Within MACE-MPA-0 (machine-learned potential), Ag1 Al2 Au1 (Pm) (1/1 SL) is found to have a ΔH$_{f}$ of -0.22 eV/atom.